When V3CrMgS8 (space group No. 160) is calculated with r2SCAN (remark: has imaginary modes), the most imaginary phonon frequency is -192 cm-1 and the highest phonon frequency is 435 cm-1. We ran r2SCAN on AgSm3SiS7 (space group No. 173) (remark: without LO-TO splitting) and found that its highest zone-center phonon frequency is 555 cm⁻¹. When Sr4SbAsO (space group No. 107) is calculated with r2SCAN+rVV10 and r2SCAN, the elastic constant (C11) is 98.4 GPa, the elastic constant (C12) is 24.9 GPa, the elastic constant (C13) is 25.4 GPa, the elastic constant (C33) is 76.7 GPa, the elastic constant (C44) is 28.9 GPa and the elastic constant (C66) is 34.8 GPa. When MoV3S8 (space group No. 8) (at 300 K) is calculated with r2SCAN+rVV10 (remark: metallic, and in good metals electrons carry most of the heat; the lattice part leaves out scattering by electrons, so may be too high), the lattice thermal conductivity is 34 W/(m K), the isotopically pure lattice thermal conductivity is 36 W/(m K), the lattice thermal conductivity in 100 nm grains is 18 W/(m K), the lattice thermal diffusivity is 17 mm²/s, the isochoric heat capacity is 2.01 MJ/(m³ K) and the heat capacity weighted anharmonic linewidth percent of frequency is 0.46.